1. InGaZnO4 (P2/m), N on O's site next to Zn on Ga's site, Ga and Zn ordered in rows, charge +3, spin 1/2, on the O site with 1 Ga and 3 In at a mean 2.15 Å, about C1 symmetry, nucleus: Zn with 4 O at 1.88 to 2.07 Å, part of the defect, 2.74 Å from the atom with the most spin: PBEsol on HSE06 geometries zinc-67 nuclear quadrupole coupling constant (NQCC) -28.7 MHz, site spin magnetisation (Voronoi-cell integration) 0.006 electrons